Calculated properties

orthorhombic KNaHgS₂ (space group Cmme) by r2SCAN+rVV10 → electron mass (along b) 0.27 m_e, electron mass (along c) 0.54 m_e, electron mass (along a) 0.70 m_e
NiAs-type MnSe by r2SCAN → mean spins with what they induce (Mn) 4.77 μB
HgGeBr2 (space group R3m) by r2SCAN+rVV10 → electron density of states mass 0.36 m_e, effective density of conduction states at 300 K 5.4e+18 per cm³, distance to the next conduction band 1.08 eV, hole mass 0.80 m_e, hole density of states mass 3.1 m_e, effective density of valence states at 300 K 1.4e+20 per cm³
cubic CaZrF₆ (space group Fm3̄m) by r2SCAN shifted to the HSE06 gap → refractive index at long wavelengths 1.37, electronic permittivity 1.89, refractive index at 589 nm 1.38, Abbe number 81, onset of direct absorption at 1 per μm 9.40 eV, calculated onset above band gap 0.15 eV
SrAu2S4 (space group I41/a) by r2SCAN → gap slope with pressure 22.4 meV/GPa, calculated gap slope with log volume -1.21 eV, calculated least direct gap slope with log volume -2.48 eV, hydrostatic bulk modulus 54.0 GPa
tetragonal Ni₉AlAs₂ (space group P4/mmm) by r2SCAN → mean Bader basin volume (Ni) 11.1 Å³, mean Bader basin volume (Al) 5.1 Å³, mean Bader basin volume (As) 13.7 Å³
tetragonal FeIn₂O₄ (space group I4₁/amd) by HSE06 → sizes of the largest moments within atomic spheres (Fe) 3.42 μB
Tl4Sn5Sb8Se24 (space group C2/m) by r2SCAN+rVV10 → interband ε2 (3 eV) 20, interband ε2 (5 eV) 9.1
hexagonal Nb₂V₃Ga (space group P6₃/mmc) by r2SCAN → mean interband ε2 from 800 to 2500 nm 53
orthorhombic K₂IBr (space group Pmmn) by r2SCAN+rVV10 → nearest neighbours (K–Br) 3.27 Å, nearest neighbours (K–I) 3.41 Å
Ni2IrAu (space group P4/mmm) by r2SCAN → volume 13.3 Å³ per atom
orthorhombic CrRh₆Al₅ (space group Immm) by r2SCAN → electrons per atom (filled shells, Cr 3d) 4.9, band centre from the Fermi level (filled shells, Cr 3d) -2.17 eV, electrons per atom (filled shells, Rh 4d) 8.5, band centre from the Fermi level (filled shells, Rh 4d) -3.33 eV, electrons per atom (filled shells, Al 3p) 2.1, band centre from the Fermi level (filled shells, Al 3p) -4.51 eV